Task: estimate the r²SCAN+rVV10 result for the reaction AlH3(NMe3) → AlH2(NMe3)* + H* (AlH3(NMe3) = trihydrido(trimethylamine)aluminium) at a full inhibitor layer of aniline (bound by aniline → C6H6N* + ½ H2; 1.9 per nm²) on pristine Ru(0001) (slab cell with a surface area of 1.57 nm²) (remark: not checked against measurements; no path to this product was searched).
Answer: reaction energy (from the separated reactants to the adsorbed products) -3.69 eV

Q: What does HSE06-D3(BJ)//r²SCAN+rVV10 give for the reaction SiH2* → SiH* + H* (decomposition of an adsorbed fragment; the group's H moves to a surface Ge atom that is two bonds from its site) bridging the two atoms of one dimer (Ge and Ge) on otherwise unpassivated Si(001)-(2×1) with Ge in the topmost layer (lateral cell area of 2.36 nm²) (remark: not checked against measurements; the path was followed in a higher electronic state)?
A: The reaction energy is 0.58 eV.

Q: What does RPBE//rev-vdW-DF2 give for the reaction Ni(cyclo[C(CHCH3)CHCHCHCH])* → Ni* + cyclo[C(CHCH3)CHCHCHCH]* on Al/Ni-terminated NiAl(110) precovered with 2.1 I per nm² (lateral cell area: 0.94 nm²) (remark: this method puts whole depositions too far uphill)?
A: The reaction energy (each species adsorbed separately) is 1.01 eV.

Q: What does r²SCAN+rVV10//rev-vdW-DF2 give for CH3NCH2* → CH2NCH2* + H* on the Mo/Si-terminated (110) surface of tetragonal MoSi2 (remark: not checked against measurements)?
A: The reaction energy (each species adsorbed separately) is 0.58 eV.

Q: What does rev-vdW-DF2//r²SCAN+rVV10 give for the reaction Mo(C6H6)(C6H6·H)* + H2 → Mo(C6H6·H)(H2)* + C6H6 (with further changes of bonds, with the co-reactant's H-H bond parted) on amorphous SiO2 with 4.1 OH per nm², carrying the product of O-H* + Mo(C6H6)2 → O-Mo(C6H6)(C6H6·H)* (slab cell with a surface area of 1.45 nm²) (remark: not checked against measurements; one patch of a glass that a learned potential made; other bonds change too; the precursor's own reaction is doubtful; the slab has a lower form)?
A: The reaction energy (from the separated reactants to the separated products) is 1.30 eV.

Task: estimate the HSE06-D3(BJ)//r²SCAN+rVV10 result for the reaction O-HfBr3* + H2O → O-HfBr2(OH)* + HBr (co-reactant's ligand exchange; following O-H* + HfBr4 → O-HfBr3* + HBr; the grafted Hf is bonded to two O and one OH of the surface) on m-HfO2(-111) surface with mixed hydroxylation, 2.3 bridging and 2.3 terminal OH per nm² (lateral cell area of 1.31 nm²) (remark: not checked against measurements; other bonds change too).
Answer: reaction energy (from the separated reactants to the separated products) 0.38 eV, reaction energy (from the separated reactants to the adsorbed products, before desorption) -0.27 eV and desorption energy of the gaseous product 0.65 eV

Q: What does optB88-vdW//rev-vdW-DF2 give for SiBrCl3* → SiCl3* + Br* on the Si-terminated tetragonal WSi2(112) surface (remark: not checked against measurements)?
A: The reaction energy (each species adsorbed separately) is -1.59 eV.

Q: What does optB88-vdW//rev-vdW-DF2 give for the reaction MoOF4* + B* → MoOF3* + BF* on Mo(110) (remark: this method puts whole depositions too far uphill)?
A: The reaction energy (each species adsorbed separately) is -0.95 eV.

Q: What does rev-vdW-DF2 give for the reaction dmap* + N2H4* → Hdmap* + NH2NH* on Ni(111) (Hdmap: 1-dimethylamino-2-propanol, dmap: 1-dimethylamino-2-propoxide) (remark: not checked against measurements)?
A: The reaction energy (each species adsorbed separately) is 0.33 eV.

Task: estimate the HSE06-D3(BJ)//r²SCAN+rVV10 result for the reaction SbH3(g) → SbH2* + H* (dissociative adsorption) at two top atoms that surface each other across a trough (bare Si and bare Si) on H/Si(110) surface, H-covered everywhere but the reaction site (lateral cell area of 1.25 nm²) (remark: not checked against measurements).
Answer: reaction energy (from the separated reactants to the product) -2.91 eV

Q: What does RPBE//rev-vdW-DF2 give for Si–H bond cleavage in SiH* to form Si* and H* on Si-terminated PtSi(011) (axis convention b < a < c) (remark: not checked against measurements)?
A: The reaction energy (each species adsorbed separately) is -0.44 eV.

Task: estimate the r²SCAN+rVV10 result for the reaction NH2* + H* → NH* + H2(g) (elimination from an adsorbed fragment; the group's H leaves with the other site's H) at two neighbouring top atoms (Ga-NH2 and Ga-H) on GaN(0001) with H background coverage around the reaction site (H adatoms at 0.75 per surface atom, 1.05 nm² cell) (remark: not checked against measurements; the surface rearranged as it relaxed).
Answer: reaction energy (to the separated products) 1.46 eV, reaction energy (to the adsorbed products, before desorption) 1.24 eV and desorption energy of the gaseous product 0.22 eV

Task: estimate the rev-vdW-DF2 result for CH3CHCH2* dissociation to CH3CHCH* and H* on the Mo/N termination of β-Mo2N(001) (remark: not checked against measurements).
Answer: reaction energy (each species adsorbed separately) -0.11 eV

Q: What does optB88-vdW//r²SCAN+rVV10 give for the reaction O-H* + Ta(NMe2)5 → O-Ta(NMe2)4* + HNMe2 (Ta(NMe2)5 = pentakis(dimethylamido)tantalum) on Cu2O(100) with 5.6 bridging OH per nm² (a model of copper's native oxide) (1.43 nm² cell) (remark: not checked against measurements)?
A: The reaction energy (from the separated reactants to the adsorbed products) is -1.99 eV, the reaction energy (from the separated reactants to the separated products) is -1.07 eV, the reaction energy (from the separated reactants to the separated products, with the surface annealed) is -1.64 eV and the desorption energy of the gaseous product is 0.92 eV.

Task: estimate the RPBE//rev-vdW-DF2 result for CH3CHC(ads) → CH2CHC(ads) + H(ads) on ε-TaN(10-11) (N termination) (remark: not checked against measurements).
Answer: reaction energy (each species adsorbed separately) -0.36 eV

Q: What does r²SCAN+rVV10 give for the reaction O-H* + MoOCl4 → O-MoOCl3* + HCl at a full inhibitor layer of acetylacetone (enol) (bound by Hacac + OH* → C5H7O2* + H2O; 3.6 per nm²) on amorphous Al2O3 with 7.2×10¹⁴ OH/cm² (slab cell with a surface area of 1.11 nm²) (remark: not checked against measurements; a product has no bond to the surface, and might desorb; one patch of a glass that a learned potential made; the slab has a lower form)?
A: The reaction energy (from the separated reactants to the adsorbed products) is 1.00 eV and the reaction energy (from the separated reactants to the separated products) is 0.09 eV.